InAl3O6 (space group R3), +2.4% biaxial strain in the (0001) plane by DFT (PBEsol) (remark: doubtful) => orientationally averaged effective hole mass (harmonic average) 1.748 m_0, E_strain 15.87 meV atom⁻¹